compound & system & theory & remark & result \\
\hline
gas-phase dissociation TiCpF3⁺ → TiCpF2⁺ + F & - & ωB97M-V//ωB97X-D3(BJ) & not checked against measurements & dissociation energy at 0 K 3.62 eV \\
otherwise Cl-terminated Si(001)-(2×1) & reaction Cl* + H* → HCl(g) (recombinative desorption) at the two atoms of one dimer (Ge-Cl and Ge-H), A = 2.36 nm² per surface cell & RPBE//r²SCAN+rVV10 & r2SCAN+rVV10 missed its lab check on barriers & activation barrier 1.48 eV; reverse barrier (from the adsorbed products) 0.16 eV; overall barrier (largest rise from any state to a later one, desorption included) 1.48 eV \\
free-standing (111) slab of monoclinic (P21/c) HfO2 with 5 cation layers & with 5 adsorbed H2O per face in a 49 Å² surface unit cell & LDA on r²SCAN+rVV10 geometries & the same calculation in r2SCAN+rVV10 missed its lab check & surface energy (mean of both faces, relative to the crystal and free H2O at 0 K) -0.97 J/m2; energy change from the bare film (per H2O taken up, negative if favorable) -1.584 eV \\
4H-carborundum & H_i-V_C complex, 4H polytype, charge 0, spin 1/2, on the quasi-cubic site of C, about Cs symmetry, nucleus: Si with 1 H at 1.56 Å and 3 C at 1.86 to 1.88 Å, 3.26 Å from the atom with the most spin & PBEsol on HSE06 geometries & - & net spin on the atom (in its Voronoi cell) 0.107 electrons \\
aqueous conversion of [Ni(C2H4NO2)2(H2O)2] (octahedral, triplet, ligand bound by 2 amine N and 2 carboxyl O) to [Ni(C2H4NO2)2(H2O)3] (octahedral, triplet, ligand bound by 2 amine N and 1 carboxyl O) & balanced by liquid water; ligand, in any protonation state: glycinate & PBE0-D3(BJ)/SMD//B3LYP-D4 with no outer waters & not checked against measurements & standard Gibbs energy change at 25 °C 24.3 kJ/mol \\
Mg+Mo co-substituted AlN in the zinc blende structure (cation site fractions: Mg 12.5%, Mo 4.17%) & zero stress, one Al40Mg6Mo2N48 special quasirandom structure (SQS) & HSE06 on r²SCAN+rVV10 geometries & not checked against measurements & energy relative to the wurtzite phase 56.2 meV per formula unit \\
amorphous multicomponent oxide with In, Ga and Zn cations in a mole ratio of 1:4:1 & Ga atom (bonded to 6 O; 3.43 Å from the defect) at interstitial H (charge -1; as a hydroxyl; nearest metals Ga at 2.4 Å, In at 2.4 Å, Ga at 2.6 Å, Ga at 2.7 Å and Ga at 3.3 Å) & DFT-r2SCAN & not checked against measurements; a learned potential made the glass; metals trap two of the electrons, and in HSE06 such forms are almost never as stable as charge +1; includes a lasting rearrangement of the glass; without the cell's charged background, about 0.2 eV higher per unit of positive charge; with the core hole its sign may differ & initial-state Ga 1s binding-energy shift (relative to its element's mean in the defect-free film) -0.38 eV; initial-state Ga 1s binding-energy shift (relative to the same atom without the defect) 0.20 eV \\
single SnTe sheet adopting the SnS crystal structure & at -2% strain along the armchair axis with the other axis held, in a form with no polar shift, on the polar form's lattice & r²SCAN+rVV10 & not checked against measurements & energy relative to the polar form 2.97 meV per 4-atom cell \\
a-SiO2 with OH:Si = 1:6 (Si36O75H6 cell) & one H2O molecule, single-cell bottleneck, center-to-nearest-atom distance 2.34 Å in the pristine glass, closest approach 2.34 Å between H and O & transition-state theory on r²SCAN+rVV10 & not checked against measurements; the glass is a bond-switching model; may hold only below about 10^1 Pa; a lower path may be missing; uncertain by an order of magnitude or more; a real film may be far more permeable & log10 of the permeability in mol/(m s Pa) (that cell's, dilute gas, 25 °C) -12.0 \\
an adlayer of CHC on Si-terminated NbSi2(10-12) & 1.53 nm² cell & r²SCAN+rVV10//rev-vdW-DF2 & not checked against measurements & mean formation energy per adsorbate (0.7 per nm², against CH4(g) and H2(g)) 2.38 eV; mean formation energy per adsorbate (2.6 per nm², against CH4(g) and H2(g)) 2.55 eV; mean formation energy per adsorbate (3.3 per nm², against CH4(g) and H2(g)) 2.64 eV; mean formation energy per adsorbate (3.9 per nm², against CH4(g) and H2(g)) 2.73 eV \\
free pair of neutral molybdenum and iodine atoms & different orbitals for different spins, lowest state found & scalar-relativistic r²SCAN & - & net number of unpaired spins (0.8 Å apart) 1; net number of unpaired spins (0.9 Å apart) 3; net number of unpaired spins (1 Å apart) 3; net number of unpaired spins (1.1 Å apart) 3; net number of unpaired spins (1.2 Å apart) 3; net number of unpaired spins (1.3 Å apart) 1 \\
O vacancy with added H near the amorphous Al2O3/amorphous InGa3Zn2O8 interface & z = 5.2 Å into amorphous Al2O3, with z = 0 at interface 1 & DFT-HSE06 & one site in one model; a lower structure may be missing; the passivant doesn't stay bonded at the defect; not checked against measurements & passivation reaction energy (negative if exothermic) exchanging atoms with H2 molecules (Fermi level at mid-gap of amorphous InGa3Zn2O8) -1.71 eV \\